Crystal & Method & Shortest bond from adsorbate C to surface Mo [Å] & Shortest bond from adsorbate O to surface Mo [Å] & Longest C-C bond length within the adsorbate [Å] & C-O bond length within the adsorbate [Å] \\
\hline
CH$_{2}$C(O)CHC(CH$_{2}$)O* on Mo(321) & rev-vdW-DF2 & 2.27 & 2.13 & 1.45 & 1.38 \\